Simulation summary

With DFT (PBEsol), we obtain for Y3Ir2NiAl3 in P-62m an average volume per atom of 18.2 Å³ per atom.

Calculations on the (110) surface of Co3CuAl4 in P4/mmm (4.0 Å film) with DFT-LDA yield an electron work function of 4.86 eV.

With r2SCAN meta-GGA, we obtain for the (0 1 0) surface plane of monoclinic Cd₃HgSeTe₃ in Cm, No. 8 (6.8 Å film) an electron affinity (EA) of 3.95 eV.

With r2SCAN meta-GGA, we obtain for a neutral As vacancy in In2AlPAs2 in P-3m1 (24-atom cell) a mean density of states in a window of roughly ±0.4 eV centred on E_F of 0.288 states/eV per atom.